At the evGW0@r2SCAN level, tetragonal InAlAgLiS$_{4}$ [I-4, tetragonal] shows a calculated band gap of 3.4 eV.
According to PBEsol, monoclinic ZnCu$_{2}$SiTe$_{3}$S [Pc, monoclinic] has a calculated band gap of 0.3 eV.
According to HLE16, orthorhombic Bi$_{4}$Pb$_{4}$Sr$_{3}$BaS$_{2}$ [Amm2, orthorhombic] has a calculated band gap of 0.5 eV.
According to GW (G0W0 from r2SCAN), rhombohedral PtCdLa$_{2}$O$_{6}$ [R-3, rhombohedral] (-2.4% [1-100] uniaxial strain) has a calculated band gap of 3.4 eV.
According to BEEF-vdW, rhombohedral Cd$_{2}$Pb$_{5}$Se$_{2}$Te$_{5}$ [R3m, rhombohedral] has a calculated band gap of 0.4 eV.
According to PBEsol, rhombohedral WY$_{6}$O$_{12}$ [R-3, rhombohedral] (ε = +2% along [0001], all other strain components zero) has a calculated band gap of 3.1 eV.
At the HLE17 level, V2Sn3Se10 [P-3m1] (at 8 GPa) shows a calculated band gap of 0.0 eV.
In experiments on unstrained NbTe2 (C2/m), the band gap is 0 eV (a metal, no gap). According to PBEsol, monoclinic niobium ditelluride [C2/m, monoclinic] (under biaxial strain of -1.5% in the (100) plane) has a calculated band gap of 0.0 eV.
At the optB88-vdW level, PdGe [P63/mmc] shows a calculated band gap of 0.0 eV.
At the HSE06 level, orthorhombic SnK$_{2}$As$_{2}$ [Ibam, orthorhombic] (-1.6% [010] uniaxial strain) shows a calculated band gap of 1.6 eV.
At the HSE06 level, monoclinic Au$_{2}$Ag$_{3}$Pd$_{5}$Mg$_{2}$ [Cm, monoclinic] shows a calculated band gap of 0.0 eV.
According to PBEsol, tetragonal Co$_{2}$Ru$_{3}$ [I4/mmm, tetragonal] has a calculated band gap of 0.0 eV.
According to BLYP, tetragonal Ti$_{8}$Ge [I4/mmm, tetragonal] (+2% [110] uniaxial strain) has a calculated band gap of 0.0 eV.
At the HSE06 level, monoclinic CdAgCuSiSe$_{2}$Te$_{2}$ [C2, monoclinic] shows a calculated band gap of 1.1 eV.
At the PBEsol level, KYIn2Cl6 [R3] shows a calculated band gap of 3.6 eV.
At the HSE06 level, monoclinic RbKCs$_{2}$Te$_{6}$ [Cm, monoclinic] shows a calculated band gap of 1.3 eV.